Calculated properties

With GGA-PBEsol, we obtain for a neutral Al interstitial in Zr12InAl3 [P4/mmm] (32-atom cell, from the pure elements) a defect formation energy of 3.3 eV.
With r²SCAN, we obtain for a neutral Sr vacancy in Sr2Pd3AgBi4 [P-4m2] (30-atom cell, from the pure elements) a defect formation energy of 3.4 eV.
Calculations on neutral hydrogen in an interstitial position (Hᵢ) in cubic VF₃ [Pm-3m] (32-atom host supercell, F-rich regime) with r2SCAN+rVV10 yield a defect formation energy of 2.2 eV.
With HSE, we obtain for a neutral phosphorus-on-nitrogen antisite defect (PN) (site 1 of 2) in triclinic Ga₇N₂P₂As₃ [P1] (supercell size: 28 atoms, reference: pure elements) (remark: doubtful: it includes the strain energy of another functional's geometry) a defect formation energy of -0.9 eV.
Calculations on a neutral Ar interstitial in Cs2NaVI6 [P-3m1] (30-atom cell, from the pure elements) with GGA-PBEsol yield a defect formation energy of 0.6 eV.
Calculations on a neutral sulfur monovacancy (VS) (next to 3 Ti) in monoclinic ordered Hf₀.₅Ti₀.₅S₂ [P2₁/m] (supercell size: 36 atoms, reference: pure elements) with r2SCAN+rVV10 (remark: doubtful: it includes the strain energy of another functional's geometry) yield a defect formation energy of 2.3 eV.
Calculations on a neutral S vacancy (site 3 of 4) in W2CrS4Se2 [P3m1] (36-atom cell, from the pure elements) with rVV10 (remark: doubtful) yield a defect formation energy of 3.2 eV.
With r²SCAN, we obtain for a neutral sulfur-on-hafnium antisite defect (SHf) in orthorhombic YAgHfS₄ [Imma] (supercell size: 28 atoms, reference: pure elements) a defect formation energy of 7.9 eV.
With SevenNet-l3i5 (machine-learned potential), we obtain for a neutral rhodium-on-platinum antisite defect (RhPt) in tetragonal MoRh₄Pt₄ [I4/mmm] (supercell size: 27 atoms, reference: pure elements) a defect formation energy of 0.0 eV.
Calculations on a neutral niobium monovacancy (VNb) (site 1 of 2) in hexagonal Nb₄GeC₂Sb [P-6m2] (supercell size: 32 atoms, reference: pure elements) with r²SCAN (remark: doubtful) yield a defect formation energy of 2.5 eV.
With HSE, we obtain for a neutral nickel monovacancy (VNi) in tetragonal CaNi₂Ga₂ [I4/mmm] (supercell size: 25 atoms, reference: pure elements) (remark: doubtful: it includes the strain energy of another functional's geometry) a defect formation energy of 0.8 eV.
Calculations on a neutral tungsten monovacancy (VW) (5-fold site) in triclinic ordered TaWS₃.₅Te₀.₅ [P1] (supercell size: 24 atoms, reference: pure elements) with rVV10 (remark: doubtful: it relaxed to a cell whose proportions differ from the given one's by over 8%) yield a defect formation energy of 3.0 eV.
With GGA-PBEsol, we obtain for a neutral P-on-Cd antisite in Li4CdP2 [R-3m] (28-atom cell, from the pure elements) a defect formation energy of 0.4 eV.
With PET-OMat-S (machine-learned potential), we obtain for a neutral tellurium monovacancy (VTe) in monoclinic ordered Sn₀.₅Ge₀.₅Se₀.₅Te₀.₅ [Pm] (supercell size: 32 atoms, reference: pure elements) a defect formation energy of 1.7 eV.
Calculations on a neutral Ag vacancy (next to 10 Ag and 2 Ga) in Ag8Ga [I4/mmm] (27-atom cell, Ga-rich) with PET-MAD-S 1.6 (machine-learned potential) yield a defect formation energy of 0.7 eV.
With GGA-PBEsol, we obtain for a neutral gallium monovacancy (VGa) (site 1 of 5) in monoclinic InGa₅P₄As₂ [Pm] (supercell size: 24 atoms, reference: pure elements) (remark: doubtful) a defect formation energy of 3.6 eV.